{"compound": "In6GaAsP2Sb4", "space_group": "Cm", "method": "r2SCAN", "energy of mixing ΔE_mix (reference states: In6GaAs3Sb4 and In6GaP3Sb4, both in space group Cm) [meV per atom]": -2.271}